Calculated properties

SnGe2Si5 (P3m1), P substituting for Si (site 4 of 10), 1 in 30 by r2SCAN -> substitutional energy 0.4 eV
scheelite TmVO4 by PET-OMat-S (machine-learned potential) -> G_Hill 59.97 GPa, isotropic Young's modulus in the Voigt–Reuss–Hill (VRH) scheme 158.6 GPa, elastic stiffness constant C11 255.8 GPa, elastic stiffness constant C12 116.6 GPa, elastic stiffness constant C13 98.06 GPa, elastic stiffness constant C33 210.0 GPa
tetragonal Ca2Ir3PdGe4 (P-4m2), neutral B_{i}, supercell of 30 atoms by r2SCAN -> displacement d_max of the most displaced host atom 0.549 Å
tetragonal Hf2RhZn (110) (P4/mmm), 4.6 Å slab by r2SCAN -> average nearest-neighbor distance 2.668 Å, slab thickness between the outermost nuclei 2.584 Å, shortest interatomic contact 2.601 Å